Computed values

Compound & Symmetry & Case & Functional & Remark & Result \\
\hline
CoAgK$_{2}$Cl$_{6}$ & P-3m1 & - & DFT (r2SCAN) & - & bulk elastic modulus 15 GPa \\
Fr$_{3}$HF$_{2}$ & P-3m1 & - & DFT (r2SCAN) & - & cell volume per atom 31 Å^3/atom \\
Sn$_{3}$Bi$_{2}$Sb$_{6}$ & R3m & - & hybrid DFT (HSE06) & doubtful: it includes the strain energy of another functional's geometry & E$_{form}$ 0.0 eV/atom \\
InTlF6 & R-3 & on the lattice of InRhF6 & N12-SX & - & effective mass of electrons 0.54 m_e \\
Sn$_{2}$CoAg$_{5}$ & R3m & - & PET-OMat-S (machine-learned potential) & - & lowest zone-centre optic mode frequency (negative when imaginary) 33.93 cm⁻¹ \\
ZnHgPbTe$_{3}$ & I4mm & external pressure of 1 GPa & hybrid DFT (HSE06) & - & density of states within about 0.2 eV of the Fermi energy 0.376 states/eV per atom \\
RhCoAs$_{2}$ & P2$_{1}$/m & - & mBEEF & - & cell volume per atom 14 Å^3/atom \\
CdPb$_{4}$S$_{2}$Se$_{3}$ & R-3m & - & HSE12s+SOC & - & calculated minimum direct band gap 0.407 eV; m$_{h}$* (harmonic average over directions) 0.132 m_e \\
NiCo$_{5}$MoTa & P4/mmm & - & PET-OMat-S (machine-learned potential) & - & lowest zone-centre optic mode frequency (negative when imaginary) 131.2 cm⁻¹ \\
Mn2TmGe2 & I4/mmm & ε_biax = +3% in the (110) plane, all other strains zero & rMS-RPBEl & - & magnetic moment 1.2 μB per atom \\
Te & P3$_{1}$21 & ε_[0001] = -1.2%, uniaxial & DFT (r2SCAN) & - & ΔE vs. the undeformed cell 0.591 meV per atom; uniaxial tensile stress (negative in compression) -0.441 GPa \\
Cd$_{2}$Cu$_{2}$Ba$_{2}$Te$_{5}$ & P1 & external pressure of 1.5 GPa & DFT (PBEsol) & - & effective mass of electrons 0.34 m_e \\
AlCuAgPt & Pmmm & - & PET-OMat-S (machine-learned potential) & - & bulk elastic modulus 145 GPa \\
Mg2Sc6O & Fm-3m & -2.4% biaxial strain in the (001) plane & DFT (r2SCAN) & - & density of states within about 0.2 eV of the Fermi energy 0.978 states/eV per atom; ΔE vs. the undeformed cell 8.419 meV per atom; half-trace of the in-plane stress tensor (compression negative) -2.827 GPa \\
Al$_{4}$CoSc$_{2}$Ge$_{2}$ & I4/mmm & - & r²SCAN-L & - & calculated band gap E$_{g}$ 0.0 eV \\
InRu$_{4}$Nb$_{3}$ & R-3m & - & WC & - & density of states within about 0.2 eV of the Fermi energy 1.011 states/eV per atom \\